First-principles data

| Compound | Symmetry | Functional | Effective density of valence states at 300 K [per cm³] | Distance to the next valence band of its spin [eV] | Distance to the valence top of the other spin [eV] |
|---|---|---|---|---|---|
| MgMnI4 | R-3m | r2SCAN+U+rVV10 | 1.3e+20 | 0.00 | 0.43 |